DFT results

[rev-vdW-DF2] Ti(CH3)(NH3)Cl3 adsorbed on N/Ti-terminated TiN(100): shortest bond from adsorbate Ti to surface N = 2.02 Å, shortest bond from adsorbate Ti to surface Ti = 2.97 Å, shortest bond from adsorbate C to surface Ti = 2.43 Å, shortest bond from adsorbate H to surface Ti = 2.13 Å, shortest bond from adsorbate Cl to surface Ti = 2.49 Å, Ti-C bond length within the adsorbate = 2.22 Å